Calculated properties

## MgSc2SnO6 (P-6m2)
optPBE-vdW results
remark: without LO-TO splitting
highest zone-center phonon: 691 cm⁻¹

## TiCoIrPt (P4_222)
PET-OMat-S (machine-learned potential) results
remark: without LO-TO splitting
highest zone-center phonon: 389 cm⁻¹